Relaxed structures from a DFT study of the reaction Mo((CH3)3CN)2(N(CH3)2)2* → Mo((CH3)3CN)2(N(CH3)2)* + N(CH3)2* on Si-terminated tetragonal MoSi2(112) precovered with 4.8 CH3 per nm²

They can include metastable forms and reference structures, such as a clean host or a free molecule. Learned potentials proposed many of the starting structures, and made any amorphous part.

A slab (C8H24Mo32Si80), relaxed in rev-vdW-DF2 with the first 64 atoms held:
144
Lattice="12.8556 0 0 -0.0108 12.8556 0 0 0 27.5" pbc="T T F"
Si 0.033 0.033 6
Si 6.461 0.033 6
Si 3.244 3.247 6
Si 9.672 3.247 6
Si 0.028 6.461 6
Si 6.456 6.461 6
Si 3.239 9.675 6
Si 9.667 9.675 6
Si 4.03 0.817 6.673
Si 10.458 0.817 6.673
Si 0.814 4.031 6.673
Si 7.242 4.031 6.673
Si 4.025 7.245 6.673
Si 10.453 7.245 6.673
Si 0.808 10.459 6.673
Si 7.236 10.459 6.673
Mo 1.63 1.631 7.321
Mo 8.058 1.631 7.321
Mo 4.841 4.845 7.321
Mo 11.269 4.845 7.321
Mo 1.624 8.059 7.321
Mo 8.052 8.059 7.321
Mo 4.836 11.273 7.321
Mo 11.263 11.273 7.321
Si 5.657 2.445 7.968
Si 12.085 2.445 7.968
Si 2.44 5.659 7.968
Si 8.868 5.659 7.968
Si 5.652 8.873 7.968
Si 12.079 8.873 7.968
Si 2.435 12.087 7.968
Si 8.863 12.087 7.968
Si 0.015 0.015 8.641
Si 6.443 0.015 8.641
Si 3.226 3.229 8.641
Si 9.654 3.229 8.641
Si 0.01 6.443 8.641
Si 6.438 6.443 8.641
Si 3.221 9.657 8.641
Si 9.649 9.657 8.641
Mo 4.042 0.829 9.289
Mo 10.47 0.829 9.289
Mo 0.826 4.043 9.289
Mo 7.253 4.043 9.289
Mo 4.037 7.257 9.289
Mo 10.465 7.257 9.289
Mo 0.82 10.471 9.289
Mo 7.248 10.471 9.289
Si 1.642 1.643 9.937
Si 8.069 1.643 9.937
Si 4.853 4.857 9.937
Si 11.281 4.857 9.937
Si 1.636 8.071 9.937
Si 8.064 8.071 9.937
Si 4.847 11.285 9.937
Si 11.275 11.285 9.937
Si 5.639 2.427 10.609
Si 12.066 2.427 10.609
Si 2.422 5.641 10.609
Si 8.85 5.641 10.609
Si 5.633 8.855 10.609
Si 12.061 8.855 10.609
Si 2.417 12.069 10.609
Si 8.845 12.069 10.609
Mo 3.23 9.675 11.222
Mo 0.028 0.008 11.282
Mo 6.438 0.003 11.257
Mo 3.226 3.215 11.252
Mo 9.652 3.241 11.252
Mo 6.445 6.449 11.259
Mo 0.011 6.463 11.273
Mo 9.667 9.652 11.255
Si 4.032 0.811 11.889
Si 10.447 0.795 11.862
Si 0.82 4.009 11.871
Si 7.241 4.021 11.857
Si 4.028 7.274 11.895
Si 10.437 7.268 11.858
Si 0.779 10.516 11.901
Si 7.218 10.454 11.852
Si 1.688 7.931 12.574
Si 1.645 1.625 12.699
Si 4.853 4.843 12.739
Si 11.287 4.809 12.687
Si 8.052 8.046 12.722
Si 4.793 11.236 12.654
Si 8.06 1.634 12.756
Si 11.282 11.29 12.846
Mo 5.65 2.434 13.111
Mo 12.045 2.427 13.098
Mo 2.43 5.588 13.123
Mo 8.817 12.061 13.143
Mo 8.825 5.606 13.17
Mo 5.613 8.83 13.186
Mo 12.028 8.804 13.213
Mo 2.451 12.047 13.254
Si 6.477 0.022 13.832
Si 3.295 3.209 13.838
Si 9.686 3.229 13.833
Si 6.486 6.423 13.828
Si 9.665 9.638 13.819
Si 12.747 0.143 13.881
Si 0.136 6.356 13.856
Si 1.467 9.723 14.087
Si 10.63 6.838 14.29
Si 7.306 10.316 14.316
Si 4.218 0.72 14.502
Si 10.36 0.838 14.485
Si 0.897 3.797 14.482
Si 7.234 3.901 14.49
Si 4.166 6.931 14.5
Si 3.761 9.953 14.549
H 12.039 9.093 15.335
H 2.087 12.247 15.297
C 1.05 12.712 15.374
C 0.263 9.371 15.55
H 1.244 0.85 15.806
H 0.669 8.529 16.133
H 0.533 12.081 16.108
H 0.153 10.256 16.19
C 10.328 0.766 16.392
C 4.168 0.973 16.399
C 0.845 3.884 16.389
C 7.271 3.924 16.395
C 4.125 6.744 16.4
C 3.989 10.266 16.419
H 4.141 5.662 16.616
H 4.896 10.877 16.554
H 3.279 1.556 16.686
H 5.057 1.56 16.677
H 12.718 4.274 16.698
H 10.578 12.606 16.729
H 9.311 0.986 16.751
H 11.03 1.489 16.835
H 0.959 2.88 16.829
H 7.486 2.909 16.766
H 6.281 4.221 16.777
H 1.633 4.539 16.789
H 8.031 4.619 16.78
H 3.187 7.149 16.81
H 4.982 7.222 16.898
H 3.135 10.789 16.876
H 4.167 0.034 16.966
H 4.149 9.321 16.955
